Interstitial Ta in cubic Sc2O3 in Ia-3 was studied in hybrid DFT (HSE06) (remark: a lower state may be missing; this method missed its lab check), where its highest stable charge equals 5 e and its lowest stable charge equals -1 e.
Within r²SCAN with HSE06 band edges, a S-for-As substitution in luzonite Ga0.75Al0.25As in P-43m (alloy with an ordered atomic arrangement) (remark: this method missed its lab check) is found to have a highest stable charge of 1 e and a lowest stable charge of 0.00 e.
Within DD-RSH-CAM, a Be-for-Mg substitution in rutile F2Mg is found to have a highest stable charge of 1 e and a lowest stable charge of 0.00 e.
A vanadium-for-Ga substitution in CuAu-I Ga0.5Al0.5As (alloy with an ordered atomic arrangement) was studied in DD-RSH-CAM (remark: this method missed its lab check), where its highest stable charge equals 0.00 e and its lowest stable charge equals -1 e.
A Ca-for-Al substitution in AlSb was studied in DD-RSH-CAM (remark: a charge may not be stable; this method missed its lab check), where its highest stable charge equals 1 e.
Within hybrid DFT (HSE06), As at an interstitial site in stibnite S3Sb2 in Pnma (remark: a lower state may be missing; a charge may not be stable; this method missed its lab check) is found to have a highest stable charge of 5 e.
Within r²SCAN with HSE06 band edges, a Sr-for-Al substitution in B3 AlP (remark: this method missed its lab check) is found to have a highest stable charge of 1 e and a lowest stable charge of -1 e.
A Pt-for-Al substitution in ordered Ga0.25Al0.75P in P-43m (alloy with an ordered atomic arrangement) was studied in r²SCAN with HSE06 band edges (remark: a charge may not be stable), where its highest stable charge equals 2 e and its lowest stable charge equals -2 e.
An Ir-for-In substitution in ordered In0.25Al0.75As in P-43m (alloy with an ordered atomic arrangement) was studied in DD-RSH-CAM (remark: a charge may not be stable), where its highest stable charge equals 2 e and its lowest stable charge equals -2 e.
Within hybrid DFT (HSE06), Ni on Hf's site in HfSiO4 in I41/amd (remark: a charge may not be stable; this method missed its lab check) is found to have a highest stable charge of 2 e.
Ag at an interstitial site in ordered Hf0.5Zr0.5O2 in P-1 (alloy with an ordered atomic arrangement) was studied in hybrid DFT (HSE06) (remark: a further charge may be stable; a lower state may be missing; the carriers may be the host's own; this method missed its lab check), where its highest stable charge equals 3 e.
An Er-for-Cd substitution in hexagonal CdS was studied in DD-RSH-CAM (remark: this method missed its lab check), where its highest stable charge equals 1 e and its lowest stable charge equals 0.00 e.
Within hybrid DFT (HSE06), a Sb-for-C substitution in CN4Si2 in Aea2 (remark: the carriers may be the host's own; a charge may not be stable; this method missed its lab check) is found to have a highest stable charge of 1 e and a lowest stable charge of -3 e.
A Pt-for-Cd substitution in wurtzite CdSe was studied in DD-RSH-CAM, where its highest stable charge equals 1 e and its lowest stable charge equals -1 e.
Fe at an interstitial site in Al2MgO4 spinel in Fd-3m was studied in hybrid DFT (HSE06) (remark: a lower state may be missing; this method missed its lab check), where its highest stable charge equals 3 e and its lowest stable charge equals -1 e.
Within hybrid DFT (HSE06), Ni at an interstitial site in CdI2-type HfS2 (remark: a lower state may be missing; a further charge may be stable; this method missed its lab check) is found to have a highest stable charge of 2 e and a lowest stable charge of 0.00 e.
A Rh-for-Ti substitution in tetragonal O3PbTi in P4mm was studied in r²SCAN with HSE06 band edges (remark: a charge may not be stable), where its highest stable charge equals 2 e.
Within r²SCAN+rVV10 with HSE06 band edges, C on Se's site in rock-salt PbSe in Fm-3m (remark: a further charge may be stable; this method missed its lab check) is found to have a highest stable charge of 0.00 e and a lowest stable charge of -2 e.
Within hybrid DFT (HSE06), Sr on In's site in ZnInGaO4 in R3m (remark: not checked against measurements) is found to have a highest stable charge of 1 e.
A Rh-for-Pb substitution in galena (PbS) was studied in hybrid DFT (HSE06) (remark: a further charge may be stable; this method missed its lab check), where its highest stable charge equals 1 e.
Gd on Ta's site in Aurivillius-phase SrBi2Ta2O9 in Cmc21 was studied in r²SCAN with HSE06 band edges (remark: a further charge may be stable), where its highest stable charge equals 0.00 e and its lowest stable charge equals -2 e.
A Pd-for-Ta substitution in ferroelectric LiO3Ta was studied in r²SCAN with HSE06 band edges (remark: a further charge may be stable), where its highest stable charge equals 2 e.
Pt at an interstitial site in anosovite-type N5Ta3 was studied in hybrid DFT (HSE06) (remark: a lower state may be missing; a further charge may be stable; a charge may not be stable; this method missed its lab check), where its highest stable charge equals 4 e.
Within r²SCAN with HSE06 band edges, C on Mg's site in MgZnO2 in Pmc21 (an ordered alloy) (remark: a further charge may be stable; a charge may not be stable) is found to have a highest stable charge of 2 e and a lowest stable charge of 0.00 e.